- NiAs-type IrSn: HSE06 (remark: not checked against measurements) ballistic-limit conductance per cross-sectional area, current crossing the (0001) plane 0.580 ×10¹⁵ S/m², ballistic-limit conductance per cross-sectional area, current crossing the (10-10) plane 0.725 ×10¹⁵ S/m², ballistic-limit conductance per cross-sectional area, current crossing the (11-20) plane 0.713 ×10¹⁵ S/m², ballistic-limit conductance per cross-sectional area, current crossing the (10-11) plane 0.675 ×10¹⁵ S/m², mean ballistic G/A, averaged over all planes 0.660 ×10¹⁵ S/m²